{"formula": "alpha-Al2O3", "sg": "R-3c", "case": "Sc on Al's site, charge +1, spin 1/2, about C1 symmetry, nucleus: O with 4 Al at 1.89 to 2.07 Å, 2.39 Å from the atom with the most spin", "xc": "PBEsol on HSE06 geometries", "¹⁷O hyperfine coupling (Axx + Ayy + Azz)/3 [MHz]": -17.1, "anisotropic ¹⁷O hyperfine coupling constant b (A∥ = a + 2b) [MHz]": -38.7, "¹⁷O quadrupolar coupling constant CQ [MHz]": -2.22, "N↑ − N↓ in the atom's Voronoi cell [electrons]": 0.242}
{"formula": "HfSiO4", "sg": "I41/amd", "case": "Si on Hf's site next to Y on Hf's site, charge -2, spin 1/2, about C1 symmetry, nucleus: O with 1 Si at 1.60 Å and 1 Hf at 2.13 Å, 2.48 Å from the atom with the most spin", "xc": "r2SCAN on HSE06 geometries", "¹⁷O quadrupolar coupling constant CQ [MHz]": -2.42, "N↑ − N↓ in the atom's Voronoi cell [electrons]": 0.055}
{"formula": "amorphous HfO2 film on amorphous Al2O3", "case": "O atom (bonded to 2 Al at 1.75 to 1.76 Å and 1 Hf at 2.11 Å; 2.4 Å from the defect's centre; 0.9 Å into the amorphous Al2O3 from the interface) at interstitial H (charge -1; 0.1 Å into the amorphous HfO2 from the interface) in a stack", "xc": "r2SCAN ΔSCF on HSE06 geometries", "remark": "atoms' shifts narrowly missed their lab check; one small model of the interface; includes a wider rearrangement of the stack", "O 1s binding energy shift with respect to the same atom without the defect [eV]": -0.54}
{"formula": "amorphous In-Ga-Zn oxide (In:Ga:Zn = 10:1:1)", "case": "In atom (bonded to 5 O at 2.06 to 2.17 Å), defect-free, quenched sample 7", "xc": "HSE06 on r2SCAN geometries", "remark": "such values missed their lab check, which had only other elements; a learned potential made the glass", "¹¹⁵In C_Q [MHz]": 317}
{"formula": "ferroelectric LiNbO3", "sg": "R3c", "case": "Mn on Li's site", "xc": "DFT-r2SCAN", "remark": "this charge state isn't settled", "r_min(Mn–O), charge state q = 0 [Å]": 2.04, "off-center distance of the Mn dopant, charge state 0 [Å]": 0.03, "r_min(Mn–O), charge state q = -2 [Å]": 2.03, "off-center distance of the Mn dopant, charge state -2 [Å]": 0.04}
{"formula": "germanium-doped GaP (F-43m) with a dopant concentration of 3.9×10²⁰ atoms/cm³ (1.56% of the gallium replaced)", "case": "regularly spaced neutral dopants, constrained to the pristine r2SCAN cell, no SO coupling", "xc": "DFT-r2SCAN", "remark": "not checked against measurements; its carriers are neither clearly free nor bound; the conduction band edge is ill-defined", "conduction band edge shift ΔEc on doping (lowest split level) [eV]": -0.100, "unfolded spectral weight of the lowest component of the split conduction band minimum [%]": 58, "dopant-induced shift of the second-lowest CBM sublevel [eV]": 0.047, "Bloch spectral weight of the next-to-lowest level of the split CB edge [%]": 37}
{"formula": "Mo2N", "sg": "I41/amd", "case": "Mg on Mo's site", "xc": "optB86b-vdW on r2SCAN geometries", "remark": "not checked against measurements; the host's order may not be its lowest; the perfect host can distort, which makes this less sure; may not be converged with the cell's size", "Mg impurity formation energy, referenced to bulk Mg and bulk Mo [eV]": -0.76}
{"formula": "HCOOH(ads) → CHOH(ads) + O(ads) on Rh(111) at a PF3 precoverage of 3.0 nm⁻²", "case": "A = 1.01 nm²", "xc": "harmonic transition-state theory on r2SCAN+rVV10//rev-vdW-DF2", "remark": "the same calculation in rev-vdW-DF2 missed its lab check on clean surfaces' barriers; the barrier may be too high, as the path starts above the reactants' lowest state; any barrier to entering the layer is left out; the slab's lower magnetic state isn't used", "log10(reaction probability per collision from the gas) at 300 °C, site blocking by the layer ignored": -4.7}
{"formula": "p(2×2) asymmetric-dimer phase of clean Si0.5Ge0.5(100)", "case": "N atom (bonded to 2 C and Hf; one of 2 alike) of intact adsorbed HfCp(NMe2)3, adsorbed at a surface density of 0.82 × 10¹⁴ per cm²", "xc": "HSE06 ΔSCF on r2SCAN+rVV10 geometries", "remark": "not checked against measurements; one random arrangement of the alloy; partly dissociated, with a bond stretched by over 18%; at best metastable, as a reacted form is lower", "nitrogen 1s core-electron binding-energy shift relative to N bonded to 2 C and Hf in gaseous HfCp(NMe2)3, averaged over 3 such atoms [eV]": -0.33}
{"formula": "adsorbate-free Co(0001)", "case": "C atom (in C2H6In; bonded to 3 H and In; one of 2 alike) of the adsorbed product of the step InMe3 → InMe2* + Me*, adsorbed at a surface density of 1.19 × 10¹⁴ per cm²", "xc": "RPBE ΔSCF on r2SCAN+rVV10 geometries", "remark": "not checked against measurements; the product may have lower forms", "work-function-corrected C 1s BE shift (adsorbate-free surface Φ added) relative to C coordinated to 3 H and one In in trimethylindium (TMI) vapor [eV]": -1.51}
{"formula": "gas-phase dissociative electron attachment e⁻ + Cu(acac)(NMe3) → Cu(NMe3) + acac⁻", "case": "acac: acetylacetonato", "xc": "B2GP-PLYP-D3(BJ)//ωB97X-D3(BJ)", "remark": "not checked against measurements", "thermochemical threshold at 0 K [eV]": 1.46}
{"formula": "β-Si3N4(0001) with 6.0 NH2 and 6.0 NH per nm²", "case": "band of the wag of NH2 bonded to Hf and Si (mixed with the twist of NH2 bonded to Hf and Si; the highest in wavenumber of 4 such; one mode per cell) at the reacting site after the step N-H* + HfI4 → N-HfI3* + HI, 1.5 nm² cell", "xc": "rev-vdW-DF2", "remark": "such values missed their lab check in r2SCAN+rVV10; the product may have lower forms", "harmonic normal-mode frequency [cm⁻¹]": 1050}
{"formula": "the reaction SiCl* + H* → HCl* + Si* on Si/Ti-terminated Ti5Si3(0001)", "xc": "r2SCAN+rVV10//rev-vdW-DF2", "remark": "not checked against measurements; run without spin, with rev-vdW-DF2's change with spin added; the program warned about an electronic state", "ΔrE for separately adsorbed species [eV]": 2.28}
{"formula": "indium gallium oxide (amorphous, 2 In per 1 Ga)", "case": "In atom (with a share of the trapped electrons; neighbours O at 2.18, 2.24, 2.25 and 2.36 Å; nearest metal In at 3.08 Å; 1.6 Å from the defect) at an O vacancy holding one H (charge -1; as H on metal; the missing O was bonded to 2 In and 2 Ga; nearest metals In at 1.6 Å, In at 2.0 Å, Ga at 2.2 Å, Ga at 3.0 Å and Ga at 3.3 Å)", "xc": "DFT-r2SCAN", "remark": "a learned potential made the glass; it may ionize in a larger cell; metals trap two of the electrons, and in HSE06 such forms are almost never as stable as charge +1; includes a lasting rearrangement of the glass", "defect-induced increase in the s-electron population of the atom's sphere": 0.17}
{"formula": "monoclinic Ga2O3", "case": "Fe at an interstitial site, charge state +3, 5 unpaired electrons, free-carrier scattering neglected, defect concentration 1 × 10²⁰ cm⁻³, directionally averaged", "xc": "r2SCAN + T-matrix and Boltzmann transport", "remark": "this method missed its lab check on dopants that give free carriers; the defect's scattering is probably a little low; leaves out scattering by the defect's spin or reorientation", "kL (T = 200 K) [W/(m·K)]": 17.0, "kL (T = 400 K) [W/(m·K)]": 9.49, "kL (T = 600 K) [W/(m·K)]": 6.79}
{"formula": "bare wurtzite ZnO(10-10)", "case": "N atom (in H3N2; bonded to 2 H and N, and to Zn of the surface) of the adsorbed product of the step N2H4 → NHNH2* + H* (N2H4 dissociates at a bond to H), coverage 0.75 per nm²", "xc": "HSE06 ΔSCF on r2SCAN+rVV10 geometries", "remark": "not checked against measurements; the product may have lower forms", "N 1s CLS vs. the N site with 2 H and one N as bonded neighbors in gas-phase N2H4 [eV]": -0.48}
{"formula": "wurtzite Zn0.67Mg0.33O with substitutional Na on 8.33% of cations, charge-compensated by O vacancies on 4.17% of the O sublattice", "case": "unstressed, one Zn28Mg16Na4O46 SQS, +P to −P along the lowest unconstrained path located, 48 f.u. switched", "xc": "HSE06 on r2SCAN+rVV10 geometries", "remark": "not checked against measurements", "ferroelectric switching energy barrier [meV per formula unit]": 58.3}
{"formula": "N diffusion along the Σ5 (210)[001] symmetric tilt grain boundary in bcc Mo", "xc": "RPBE", "remark": "the same calculation in r2SCAN missed its lab check; may depend on the cell's width", "activation energy for diffusion along [001] (including any defect formation energy) [eV]": 0.84, "change in diffusion activation energy from bulk to boundary (direction of lowest activation energy) [eV]": 0.15, "ΔQ + E_seg for the direction of lowest activation energy, with ΔQ = Qgb − Q_bulk [eV]": -1.91}
{"formula": "GaN (10-10) surface, otherwise clean", "case": "reaction OH* + H* → O* + H2(g) (elimination from an adsorbed fragment; the group's H leaves with the other site's H, and its O atom bonds to that site) at two bonded surface atoms (Ga-OH and N-H), surface supercell of 1.32 nm²", "xc": "rev-vdW-DF2//r2SCAN+rVV10", "remark": "not checked against measurements", "barrier height [eV]": 4.47, "ΔE‡_rev, largest rise from a minimum to a saddle [eV]": 0.38}
{"formula": "hexagonal La2O3", "sg": "P-3m1", "case": "Hf on La's site next to Si on La's site, charge +2, atom: O with 1 Si at 1.68 Å, 1 Hf at 2.17 Å and 2 La at 2.55 Å, 1.7 Å from the defect", "xc": "r2SCAN ΔSCF", "remark": "such values missed their lab check", "O 1s BE shift referenced to the same crystallographic site in the pristine host [eV]": 1.68, "O 1s BE shift referenced to the mean over O sites in the pristine host [eV]": 1.81, "initial-state contribution to the O 1s core-level shift relative to the same site in the perfect crystal [eV]": 0.97, "final-state relaxation contribution to the O 1s BE shift from the perfect-lattice value at the same site [eV]": 0.71}
{"formula": "Zn solute atom at the [1-10]-axis Σ11 symmetric tilt CSL boundary on the (113) plane of fcc Al", "case": "one segregated atom for every 0.93 nm² of boundary", "xc": "DFT-PBEsol", "remark": "the same calculation in r2SCAN missed its lab check", "energy change on moving the solute from a substitutional site in bulk Al to the most stable segregation site [eV]": -0.06}
{"formula": "SiH4(ads) → SiH3(ads) + H(ads) on TaSi2(10-12) (Si termination, Ta precoverage 17.7 nm⁻²)", "case": "A = 1.53 nm²", "xc": "harmonic transition-state theory on rev-vdW-DF2", "remark": "this method missed its lab check on clean surfaces' barriers; the layer has a lower arrangement that the search missed", "log10 of the reactive sticking coefficient at 300 °C": 0.0}
{"formula": "(010) face of orthorhombic NiSi (Pnma, b shortest), initially bare, with oxygen adsorbed at an areal density of 10.6 atoms nm⁻²", "case": "removal of one surface atom as SiO(g), cell area 1.13 nm²", "xc": "rev-vdW-DF2//r2SCAN+rVV10", "remark": "not checked against measurements; a rebuilt layer, which a real surface needn't reach; an upper bound; the starting surface has a lower form", "lowest-energy removal cost among the sites examined, any ligands taken off the surface [eV]": 4.10}
{"formula": "amorphous In-Ga-Zn oxide (In:Ga:Zn = 1:4:1)", "case": "O atom (bonded to 3 Ga; 2.37 Å from the defect) at an O vacancy holding two H (charge 0; as two H on metals; the missing O was bonded to 2 Ga and 1 Zn; nearest metals Ga at 1.8 Å, Ga at 2.4 Å, Zn at 2.6 Å, Ga at 3.0 Å and Ga at 3.6 Å)", "xc": "LAK on r2SCAN geometries", "remark": "such values missed their lab check; a learned potential made the glass; includes a lasting rearrangement of the glass", "¹⁷O C_Q [MHz]": 6.26}
{"formula": "the gas-phase dissociation Pt(OH)(acac) → Pt(acac) + OH", "case": "acac: acetylacetonato", "xc": "B2GP-PLYP-D3(BJ)//ωB97X-D3(BJ)", "remark": "not checked against measurements", "bond cleavage energy at 0 K [eV]": 3.61}
{"formula": "α-CaF2", "case": "Y incorporated on the Ca sublattice, total magnetic moment 1 μB for q = 0 and 0 μB for q = -1, metastable configuration at q = 0", "xc": "DFT-HSE06", "remark": "one charge is never the lowest (negative U); such values missed their lab check", "0 K emission peak width (FWHM) for capture of a VBM hole by the -1 charge state [eV]": 0.58}
{"formula": "a-TiO2", "case": "reaction Ti-O + CH3OH → Ti-OCH3 + H-O of one molecule with one Ti-O bond, initial state with the molecule next to one typical site: 1.96 Å bond, target Ti with 6 O neighbors, leaving O with 3 Ti neighbors, angles to the bond 99° and 102°", "xc": "r2SCAN+rVV10", "remark": "a learned potential made the glass; other bonds change too", "q_Bader(attacked Ti) [e]": 2.30, "Bader effective charge of the departing O atom [e]": -1.18, "net atomic charge of the molecule's O from Bader analysis [e]": -1.23, "q_Bader(transferred H) [e]": 0.65}
{"formula": "C-doped InAlP2 (P-4m2, 6.25% of Al sites substituted, 6.8×10²⁰ cm⁻³)", "case": "ordered-alloy crystal, periodically repeated neutral dopant, fixed undoped r2SCAN cell, mirror-only (m) site, no spin–orbit coupling", "xc": "LAK on r2SCAN geometries", "remark": "not checked against measurements; another form is close in energy, and other methods may prefer it", "shift on doping of the fourth-lowest level into which the conduction band edge splits (minority spin) [eV]": 0.132, "spectral weight of the fourth-lowest level into which the conduction band edge splits (minority spin) [%]": 29, "shift on doping of the fifth-lowest level into which the conduction band edge splits (minority spin) [eV]": 0.335, "spectral weight of the fifth-lowest level into which the conduction band edge splits (minority spin) [%]": 8}
{"formula": "F⁻-induced Si–N bond scission in Si(OH)3-NHSiH3 (a cluster representing silicon nitride) in water", "case": "4 added explicit waters, c(etchant) = 1 mol/L, along the associative path", "xc": "r2SCAN-D4/SMD//B3LYP-D4", "remark": "this method missed its lab check", "complexation free energy at 25 °C (reactant complex minus separated reactants) [kJ mol⁻¹]": 2.3, "relative Gibbs energy of TS1 (Si-F formation, 25 °C, separated reactants taken as zero) [kJ mol⁻¹]": 34.2, "Gibbs free energy of the first intermediate (adduct) relative to the separated reactants at 25 °C [kJ mol⁻¹]": 22.2, "relative free energy of the second transition structure (H transfer) at 25 °C, with the sum of the isolated reactants set to zero [kJ mol⁻¹]": 42.3, "ΔG(IM2) relative to isolated reactants (adduct, T = 25 °C) [kJ mol⁻¹]": 37.7, "Gibbs free energy of the third intermediate (adduct) relative to the separated reactants at 25 °C [kJ mol⁻¹]": 26.2}
{"formula": "AlI3 on Al/Rh-terminated RhAl(110) in the presence of preadsorbed iodine (4.9 × 10¹⁴ atoms/cm²)", "case": "A = 1.01 nm²", "xc": "rev-vdW-DF2", "remark": "an adsorbed state may be short-lived", "Bader charge on the adsorbate (net) [e]": -0.11, "change in surface work function after adsorption [eV]": 0.35, "largest harmonic frequency of the adsorbed species [cm⁻¹]": 321}
{"formula": "HfO2/SiO2 on Si(001)", "case": "O atom (bonded to 3 Hf at 2.04 to 2.18 Å; 2.2 Å from the defect's centre; 2.9 Å into the amorphous HfO2 from the SiO2/HfO2 interface nearest the channel's upper face) at an O vacancy (charge +2; 1.1 Å into the amorphous HfO2 from the SiO2/HfO2 interface nearest the channel's upper face) in a stack", "xc": "DFT-HSE06", "remark": "one small model of the interface; includes a wider rearrangement of the stack", "IAO atomic charge of oxygen in the electronic ground state [e]": -0.77}
{"formula": "tetragonal perovskite BaTiO3", "case": "Er incorporated on the Ti sublattice, each chemical potential set to the energy per atom of the pure element", "xc": "r2SCAN with HSE06 band edges", "remark": "the perfect host is probably unstable at 0 K; the guest's 4f shell is frozen; not checked against measurements", "defect formation energy E^f for a mid-gap Fermi level [eV]": 1.01, "defect charge state q (EF at midgap) [e]": -1}